Calculated properties

DD-RSH-CAM run on zinc-blende GaSb (space group F-43m), Rh on Ga's site finished: shortest Rh–Sb separation, defect charge 0 = 2.50 Å, off-centre displacement of the Rh atom at charge 0 = 0.26 Å, shortest Rh–Sb separation, defect charge -1 = 2.52 Å, off-centre displacement of the Rh atom at charge -1 = 0.17 Å, shortest Rh–Sb separation, defect charge -2 = 2.52 Å, off-centre displacement of the Rh atom at charge -2 = 0.20 Å